formula, space group, theory, remark, Pugh's ductility index (B/G), longitudinal wave velocity [km/s], shear sound velocity [km/s], mean sound velocity vm [km/s], T_Debye [K], minimum lattice thermal conductivity [W/(m K)]
orthorhombic lithium copper vanadate, -, DFT (r2SCAN), -, 1.98, 6.31, 3.47, 3.86, 532, 1.6
Rh5TaTi4, #123, DFT (r2SCAN), "metallic, and in good metals electrons carry most of the heat", 3.07, 5.55, 2.64, 2.97, 360, 1.0